Relaxed structures from a DFT study of F on C's site next to Si on C's site in SiC (P63mc); 4H polytype

They can include metastable forms, forms that only their symmetry keeps from distorting, and reference structures, such as a clean host or a free molecule. Many lattices were held, and may come from another functional. Learned potentials proposed many of the starting structures, and made any amorphous part.

A supercell with the defect (46 C, 1 F and 49 Si atoms, net moment 1 μB), relaxed in r2SCAN:
96
Lattice="9.2337 5.3311 0 -9.2337 5.3311 0 0 5.3311 10.0772" pbc="T T T"
Si 0.005 0.009 0.012
Si 4.578 2.68 0.045
Si -6.179 5.339 0.018
Si 0.038 5.339 0.021
Si 6.145 5.343 0.008
Si 1.556 8.001 0.028
Si -1.538 8.015 0.056
C -1.528 2.676 1.871
C 1.546 2.668 1.884
C -6.169 5.333 1.902
C 0.038 5.339 1.884
C 3.076 5.339 1.88
C 6.159 5.329 1.878
C -3.097 5.351 1.853
C -4.63 7.995 1.913
C -1.542 8 1.923
C 1.542 7.997 1.912
C 4.584 8.012 1.852
C 0.01 10.671 1.89
Si -1.536 4.498 2.431
Si 6.119 7.124 2.406
Si 0.022 1.773 2.494
Si 1.549 4.441 2.525
Si 4.599 4.439 2.495
Si -4.62 4.451 2.503
Si -6.16 7.105 2.535
Si -3.085 7.115 2.527
Si 0.007 7.106 2.537
Si 3.076 7.11 2.525
Si -1.515 9.773 2.503
Si 1.54 9.772 2.537
C 6.104 7.138 4.238
C -1.542 4.507 4.282
C 1.547 4.438 4.413
C -6.16 7.108 4.422
C -3.081 7.112 4.42
C 0.005 7.088 4.43
C 3.075 7.11 4.418
C -4.639 9.767 4.371
C -1.498 9.758 4.369
C 1.539 9.775 4.425
C 4.617 9.779 4.396
C -0.006 12.451 4.403
Si 7.645 8.04 4.608
Si -3.069 10.685 4.79
Si -3.081 5.335 5.02
Si -0.006 5.299 5.032
Si 3.079 5.337 5.04
Si -4.613 8.006 5.041
Si -1.532 7.987 5.042
Si 1.532 7.992 5.05
Si 4.607 8.009 5.017
Si 3.081 10.664 5.038
Si -7.688 8.007 5.052
Si 0.002 10.669 5.054
F 7.334 8.275 6.189
C -0.051 5.183 6.929
C -1.49 7.922 6.931
C -4.605 7.996 6.928
C 1.516 7.961 6.932
C 4.558 8.058 6.917
C 0.11 10.649 6.936
C -6.211 10.661 6.924
C 3.11 10.66 6.918
C 6.149 10.663 6.919
Si -2.909 10.854 6.943
C 1.607 13.316 6.927
Si 1.619 11.547 7.548
Si 4.623 11.548 7.548
Si -1.524 6.15 7.555
Si 1.477 6.165 7.551
Si -3.025 8.749 7.613
Si -6.131 8.899 7.557
Si 0.008 8.879 7.559
Si 3.041 8.907 7.554
Si -4.8 11.665 7.629
Si 5.988 8.971 7.683
Si -1.114 11.86 7.745
Si 0.043 14.042 7.681
C 1.524 6.224 9.447
C -6.158 8.903 9.449
C 1.558 11.568 9.445
C 4.616 11.561 9.443
C -1.539 6.207 9.452
C -3.074 8.864 9.491
C 0 8.898 9.452
C 3.061 8.899 9.451
C 6.114 8.897 9.531
C -4.665 11.585 9.502
C 0.019 14.229 9.54
C -1.49 11.576 9.559
Si -3.084 10.68 10.044
Si -4.632 8.005 10.061
Si -1.526 7.991 10.065
Si 1.534 8.002 10.066
Si 3.082 10.672 10.071

A supercell with the defect (46 C, 1 F and 49 Si atoms, net moment 1 μB), relaxed in HSE06:
96
Lattice="9.2337 5.3311 0 -9.2337 5.3311 0 0 5.3311 10.0772" pbc="T T T"
Si 0.006 0.009 0.012
Si 4.578 2.681 0.045
Si -6.179 5.339 0.018
Si 0.038 5.339 0.021
Si 6.145 5.342 0.008
Si 1.556 8.001 0.028
Si -1.537 8.015 0.056
C -1.527 2.676 1.873
C 1.546 2.668 1.884
C -6.169 5.332 1.903
C 0.038 5.339 1.884
C 3.076 5.339 1.879
C 6.159 5.328 1.879
C -3.097 5.351 1.852
C -4.63 7.995 1.913
C -1.542 7.999 1.923
C 1.542 7.997 1.913
C 4.583 8.012 1.852
C 0.011 10.671 1.89
Si -1.536 4.498 2.43
Si 6.119 7.125 2.405
Si 0.022 1.774 2.494
Si 1.55 4.44 2.524
Si 4.599 4.439 2.495
Si -4.619 4.45 2.503
Si -6.16 7.105 2.535
Si -3.085 7.115 2.527
Si 0.007 7.106 2.536
Si 3.075 7.109 2.525
Si -1.514 9.772 2.502
Si 1.54 9.772 2.537
C 6.103 7.138 4.238
C -1.542 4.507 4.283
C 1.547 4.438 4.413
C -6.16 7.107 4.422
C -3.081 7.112 4.42
C 0.005 7.088 4.43
C 3.075 7.11 4.418
C -4.64 9.767 4.37
C -1.498 9.757 4.369
C 1.538 9.774 4.426
C 4.617 9.779 4.396
C -0.006 12.451 4.403
Si 7.645 8.04 4.61
Si -3.069 10.685 4.786
Si -3.081 5.335 5.019
Si -0.006 5.299 5.031
Si 3.079 5.337 5.04
Si -4.613 8.006 5.041
Si -1.532 7.987 5.042
Si 1.531 7.991 5.05
Si 4.606 8.008 5.016
Si 3.081 10.663 5.038
Si -7.687 8.007 5.051
Si 0.001 10.669 5.054
F 7.336 8.275 6.192
C -0.051 5.18 6.93
C -1.489 7.92 6.931
C -4.604 7.996 6.929
C 1.515 7.96 6.933
C 4.556 8.057 6.916
C 0.11 10.649 6.937
C -6.211 10.661 6.924
C 3.111 10.66 6.918
C 6.149 10.664 6.918
Si -2.907 10.856 6.942
C 1.609 13.316 6.927
Si 1.62 11.547 7.547
Si 4.623 11.548 7.548
Si -1.523 6.149 7.555
Si 1.475 6.164 7.551
Si -3.023 8.748 7.614
Si -6.129 8.899 7.557
Si 0.008 8.879 7.56
Si 3.04 8.907 7.553
Si -4.802 11.666 7.63
Si 5.981 8.974 7.684
Si -1.109 11.864 7.745
Si 0.048 14.043 7.682
C 1.524 6.224 9.447
C -6.159 8.903 9.449
C 1.557 11.569 9.444
C 4.616 11.561 9.443
C -1.539 6.207 9.452
C -3.074 8.864 9.492
C -0.001 8.898 9.453
C 3.061 8.899 9.451
C 6.115 8.896 9.53
C -4.665 11.585 9.502
C 0.019 14.23 9.54
C -1.49 11.576 9.558
Si -3.084 10.681 10.042
Si -4.633 8.005 10.061
Si -1.526 7.991 10.066
Si 1.534 8.002 10.066
Si 3.082 10.673 10.07

A supercell with the defect (46 C, 1 F and 49 Si atoms, net moment 1 μB), relaxed in PBEsol:
96
Lattice="9.2337 5.3311 0 -9.2337 5.3311 0 0 5.3311 10.0772" pbc="T T T"
Si 0.01 0.013 0.014
Si 4.591 2.678 0.02
Si -6.176 5.337 0.018
Si 0.043 5.333 0.025
Si -1.522 8.011 0.042
Si 1.56 8 0.025
C -1.527 2.674 1.878
C 1.543 2.666 1.893
C -6.166 5.332 1.901
C -3.092 5.348 1.853
C 0.036 5.333 1.891
C 3.076 5.337 1.876
C 6.162 5.321 1.868
C -4.621 7.999 1.892
C -1.542 7.999 1.911
C 1.539 7.997 1.909
C 4.585 8.009 1.859
C 0.012 10.676 1.896
Si -1.536 4.486 2.446
Si 6.126 7.122 2.411
Si 0.013 1.779 2.516
Si -4.617 4.449 2.503
Si 1.552 4.439 2.528
Si 4.601 4.439 2.486
Si -6.154 7.106 2.528
Si -3.082 7.115 2.518
Si 0.005 7.103 2.534
Si 3.072 7.107 2.521
Si -1.512 9.77 2.498
Si 1.541 9.772 2.537
C -1.543 4.495 4.314
C 6.105 7.134 4.257
C 1.549 4.434 4.415
C -6.154 7.107 4.416
C -3.08 7.118 4.409
C 0.003 7.084 4.427
C 3.066 7.104 4.409
C -4.639 9.764 4.365
C -1.493 9.753 4.368
C 1.541 9.772 4.425
C 4.62 9.776 4.395
C -0.017 12.454 4.444
Si 7.629 8.039 4.688
Si -3.068 10.673 4.791
Si -0.001 5.3 5.038
Si 3.08 5.334 5.038
Si -3.084 5.351 5.013
Si -4.611 8.008 5.037
Si -1.531 7.984 5.041
Si 1.528 7.988 5.048
Si 4.591 8 5.004
Si 3.083 10.664 5.035
Si -7.68 8.005 5.056
Si 0.005 10.661 5.06
F 7.181 8.332 6.324
C -0.045 5.178 6.931
C -1.485 7.92 6.928
C -4.599 8.009 6.925
C 1.509 7.955 6.931
C 4.526 8.049 6.896
C 0.122 10.637 6.937
C -6.209 10.659 6.92
C 3.114 10.663 6.912
C 6.144 10.7 6.905
Si -2.891 10.855 6.949
C 1.626 13.313 6.928
Si 1.477 6.164 7.549
Si 1.628 11.546 7.548
Si 4.614 11.564 7.548
Si -1.518 6.154 7.551
Si -3.019 8.748 7.616
Si -6.119 8.904 7.559
Si 0.008 8.873 7.563
Si 3.023 8.912 7.551
Si 5.884 9.035 7.629
Si -4.802 11.66 7.622
Si -1.078 11.85 7.739
Si 0.077 14.053 7.669
C -1.533 6.211 9.447
C 1.529 6.224 9.446
C -6.154 8.902 9.45
C 3.064 8.898 9.446
C 1.557 11.567 9.444
C 4.619 11.559 9.441
C -3.071 8.861 9.495
C 0.003 8.895 9.455
C 6.148 8.881 9.453
C -4.66 11.58 9.495
C 0.026 14.232 9.531
C -1.484 11.57 9.551
Si -3.079 10.676 10.038
Si -4.629 8.002 10.066
Si -1.522 7.99 10.07
Si 1.536 7.999 10.072
Si 3.085 10.67 10.069
Si 6.156 10.669 10.066

A supercell with the defect (46 C, 1 F and 49 Si atoms, net moment 1 μB), relaxed in RPBE:
96
Lattice="9.2337 5.3311 0 -9.2337 5.3311 0 0 5.3311 10.0772" pbc="T T T"
Si 0.009 0.013 0.014
Si 4.588 2.678 0.027
Si -6.176 5.338 0.017
Si 0.043 5.334 0.024
Si -1.522 8.01 0.045
Si 1.56 8 0.025
C -1.526 2.674 1.875
C 1.545 2.666 1.891
C -6.166 5.332 1.901
C -3.093 5.349 1.852
C 0.038 5.335 1.889
C 3.076 5.337 1.876
C 6.163 5.322 1.871
C -4.623 7.998 1.898
C -1.541 7.998 1.914
C 1.54 7.997 1.909
C 4.585 8.01 1.857
C 0.012 10.675 1.896
Si -1.536 4.489 2.441
Si 6.125 7.122 2.409
Si 0.015 1.778 2.511
Si -4.617 4.449 2.503
Si 1.552 4.439 2.528
Si 4.602 4.439 2.489
Si -6.156 7.106 2.53
Si -3.083 7.114 2.52
Si 0.006 7.103 2.535
Si 3.073 7.107 2.522
Si -1.512 9.77 2.5
Si 1.541 9.772 2.537
C -1.542 4.5 4.304
C 6.104 7.134 4.252
C 1.548 4.435 4.414
C -6.156 7.108 4.417
C -3.081 7.118 4.41
C 0.003 7.085 4.428
C 3.066 7.105 4.41
C -4.64 9.765 4.367
C -1.495 9.754 4.369
C 1.539 9.772 4.424
C 4.62 9.777 4.394
C -0.015 12.454 4.434
Si 7.632 8.04 4.668
Si -3.069 10.676 4.793
Si -3.082 5.348 5.011
Si -0.002 5.3 5.037
Si 3.08 5.335 5.039
Si -4.612 8.007 5.038
Si -1.532 7.985 5.042
Si 1.528 7.989 5.048
Si 4.594 8.001 5.004
Si 3.082 10.664 5.035
Si -7.683 8.005 5.054
Si 0.003 10.663 5.059
F 7.232 8.315 6.297
C -0.046 5.175 6.932
C -1.486 7.921 6.928
C -4.601 8.007 6.926
C 1.509 7.956 6.931
C 4.531 8.045 6.895
C 0.117 10.64 6.936
C -6.21 10.659 6.921
C 3.112 10.663 6.911
C 6.148 10.696 6.903
Si -2.892 10.856 6.95
C 1.621 13.314 6.927
Si 1.476 6.164 7.549
Si 1.625 11.546 7.547
Si 4.616 11.558 7.548
Si -1.517 6.152 7.551
Si -3.02 8.75 7.614
Si -6.122 8.903 7.559
Si 0.007 8.875 7.562
Si 3.028 8.911 7.552
Si -4.799 11.658 7.622
Si 5.87 9.042 7.653
Si -1.085 11.855 7.743
Si 0.069 14.047 7.675
C -1.534 6.21 9.447
C 1.528 6.224 9.446
C -6.154 8.902 9.449
C 3.064 8.898 9.447
C 1.558 11.567 9.443
C 4.62 11.56 9.441
C -3.072 8.862 9.493
C 0.002 8.896 9.454
C 6.145 8.882 9.472
C -4.661 11.581 9.496
C 0.026 14.233 9.535
C -1.486 11.569 9.555
Si -3.081 10.676 10.037
Si -4.629 8.003 10.064
Si -1.523 7.99 10.067
Si 1.535 7.999 10.07
Si 3.085 10.67 10.069
Si 6.154 10.67 10.071
